First-principles data

Within r²SCAN, the (110) surface of L10 FeNi in P4/mmm (8.7 Å film) is found to have a mean density of states in a window of roughly ±0.2 eV centred on E_F of 0.733 states/eV per atom, a spin polarisation in the vicinity of the Fermi level of -61.48 % and a maximum site-projected spin moment of 3.158 μB.
Within PBE, ilmenite LiNbO3 is found to have a harmonic average of the effective mass of holes over crystal directions of 1.804 m₀.